compound & space group & system & method & remark & result \\
\hline
monoclinic HfO2 & P21/c & Sc on Hf's site next to Zr on Hf's site, charge 0, spin 1/2, about C1 symmetry, nucleus: O with 2 Hf at 2.14 to 2.23 Å and 1 Sc at 2.19 Å, with the most spin & PBEsol on HSE06 geometries & - & ¹⁷O Fermi contact term -17.9 MHz; A_dip(¹⁷O) (A∥ = A_iso + 2A_dip) -71.6 MHz; electric quadrupole interaction constant eQV_zz/h of O-17 -7.64 MHz; spin density integrated over the atom's Voronoi cell 0.492 electrons \\
B4 zinc oxide & - & sodium–lithium complex (Na_Zn–Li_Zn), charge -1, spin 1/2, about C1 symmetry, nucleus: O with 1 Li at 1.93 Å and 3 Zn at 1.93 to 1.95 Å, 2.92 Å from the atom with the most spin & DD-PBE0 on HSE06 geometries & - & ¹⁷O Fermi contact term -9.40 MHz; A_dip(¹⁷O) (A∥ = A_iso + 2A_dip) -9.75 MHz; electric quadrupole interaction constant eQV_zz/h of O-17 2.55 MHz; spin density integrated over the atom's Voronoi cell 0.055 electrons \\
ordered Hf0.5Zr0.5O2 & #7 & hydrogen–tungsten complex (H_i–W_Hf), polar orthorhombic phase, Hf and Zr in alternate (001) planes, charge +1, spin 1, about C1 symmetry, nucleus: O with 1 H at 0.97 Å, 1 W at 2.13 Å, 1 Hf at 2.27 Å and 1 Zr at 2.36 Å, 2.13 Å from the atom with the most spin & PBEsol on HSE06 geometries & - & ¹⁷O Fermi contact term 2.74 MHz; A_dip(¹⁷O) (A∥ = A_iso + 2A_dip) 1.12 MHz; electric quadrupole interaction constant eQV_zz/h of O-17 -5.05 MHz; spin density integrated over the atom's Voronoi cell 0.048 electrons \\
beta-gallium oxide & - & tellurium atom occupying an oxygen lattice site, charge +1, spin 1/2, on the O site with 3 Ga at a mean 1.91 Å, about Cs symmetry, nucleus: O with 3 Ga at 1.87 to 1.97 Å, 2.74 Å from the atom with the most spin, mean of 2 alike & HSE & this charge is never the stable one & ¹⁷O Fermi contact term -51.8 MHz; A_dip(¹⁷O) (A∥ = A_iso + 2A_dip) -15.6 MHz; electric quadrupole interaction constant eQV_zz/h of O-17 4.92 MHz; asymmetry of the EFG tensor 0.47; spin density integrated over the atom's Voronoi cell 0.099 electrons; s-orbital spin population in the atom's PAW sphere 0.006 electrons \\
monoclinic zirconia & - & silicon–hafnium complex (Si_Zr–Hf_Zr), charge -1, spin 1/2, about C1 symmetry, nucleus: O with 1 Si at 1.67 Å and 2 Zr at 2.12 to 2.20 Å, 1.67 Å from the atom with the most spin & r2SCAN on HSE06 geometries & in a test radical the isotropic part was over 25% off the all-electron value & ¹⁷O Fermi contact term -52.1 MHz; A_dip(¹⁷O) (A∥ = A_iso + 2A_dip) -9.36 MHz \\
α-Al2O3 & R-3c & Os on Al's site, charge +3, spin 1, about C1 symmetry, nucleus: O with 1 Os at 1.90 Å and 3 Al at 1.91 to 2.10 Å, 1.9 Å from the atom with the most spin & DD-PBE0 on HSE06 geometries & - & ¹⁷O Fermi contact term -8.37 MHz; A_dip(¹⁷O) (A∥ = A_iso + 2A_dip) 8.36 MHz; electric quadrupole interaction constant eQV_zz/h of O-17 -3.94 MHz; spin density integrated over the atom's Voronoi cell 0.186 electrons \\
hafnium silicate (HfSiO4) & #141 & vacancy–lanthanum complex (V_O–La_Hf), charge +2, spin 1/2, about C1 symmetry, nucleus: O with 1 Si at 1.65 Å and 2 Hf at 2.10 to 2.88 Å, with the most spin & PBEsol on HSE06 geometries & the defect's images may have set the spin's place & ¹⁷O Fermi contact term -29.6 MHz; A_dip(¹⁷O) (A∥ = A_iso + 2A_dip) -69.2 MHz; electric quadrupole interaction constant eQV_zz/h of O-17 -6.38 MHz; spin density integrated over the atom's Voronoi cell 0.435 electrons \\
rutile germanium dioxide & #136 & zinc atom occupying a germanium lattice site, charge 0, spin 1, about Cs symmetry, nucleus: O with 2 Ge at 1.95 to 1.97 Å and 1 Zn at 2.09 Å, with the most spin & r2SCAN on HSE06 geometries & in a test radical the isotropic part was over 25% off the all-electron value & ¹⁷O Fermi contact term -32.9 MHz; A_dip(¹⁷O) (A∥ = A_iso + 2A_dip) -19.2 MHz \\
B1 magnesium oxide & - & sodium–sodium complex (Na_Mg–Na_Mg), charge 0, spin 1, about D2h symmetry, nucleus: O with 6 Mg at 2.11 to 2.20 Å, 2.65 Å from the atom with the most spin, mean of 2 alike & DD-PBE0 on HSE06 geometries & HSE06, which gave the structure, may spread the hole too far & ¹⁷O Fermi contact term -13.0 MHz; A_dip(¹⁷O) (A∥ = A_iso + 2A_dip) -16.0 MHz; electric quadrupole interaction constant eQV_zz/h of O-17 -3.81 MHz; spin density integrated over the atom's Voronoi cell 0.191 electrons \\